According to PBE0@PBE, AlLuO3 (R3m) has a calculated smallest direct gap of 6.203 eV.